Computed values

Q: What does r2SCAN give for Y$_{3}$Zn$_{4}$Al$_{2}$ [No. 12]?
A: The states at the Fermi level per eV per atom of its element (Y 4d) is 1.22, the states at the Fermi level per eV per atom of its element (Zn 3d) is 0.018 and the states at the Fermi level per eV per atom of its element (Al 3p) is 0.31.

Q: What does r2SCAN give for Pd5PbSi [P4/mmm]?
A: The states at the Fermi level per eV per atom of its element (Pd 4d) is 0.082, the states at the Fermi level per eV per atom of its element (Pb 6s) is 0.043, the states at the Fermi level per eV per atom of its element (Pb 6p) is 0.23 and the states at the Fermi level per eV per atom of its element (Si 3p) is 0.17.